rhombohedral LaAgSeS [#166]
functional: r2SCAN+rVV10
remark: elastically unstable
elastic constant (C11): 92.4 GPa
elastic constant (C12): 54.3 GPa
elastic constant (C13): 46.8 GPa
elastic constant (C33): 82.9 GPa
elastic constant (C44): -6.3 GPa
elastic constant (C14): -1.6 GPa

monoclinic GeSbP [#6]
functional: r2SCAN+rVV10
elastic constant (C11): 78.1 GPa
elastic constant (C12): 11.9 GPa
elastic constant (C13): 14.8 GPa
elastic constant (C22): 120 GPa
elastic constant (C23): 19.8 GPa
elastic constant (C33): 61.1 GPa